Simulation summary

According to r2SCAN meta-GGA, Mg2Li2RbF7 [I4/mmm] has an energy of formation of -3.48 eV per atom.
At the r2SCAN meta-GGA level, Sr$_3$Si$_5$ [P-62m, hexagonal] shows a mean Bader charge (Sr) of 1.36 e and a mean Bader charge (Si) of -0.82 e.
According to r2SCAN meta-GGA, MgZn$_2$In [P4/mmm, tetragonal] has an absorption of a small sphere in water (400 to 700 nm) of 4.7 μm²/μm³ and an absorption of a small sphere in water (700 to 1350 nm) of 1.6 μm²/μm³.
According to r2SCAN meta-GGA, Sr$_2$Cu$_2$S$_3$ [C2/m, monoclinic] has a shear modulus of 24.0 GPa, a Young's modulus of 59.9 GPa, a Poisson ratio of 0.25, a density of 4.21 g/cm³, a hydrostatic bulk modulus of 30.6 GPa and a universal anisotropy index of 3.0.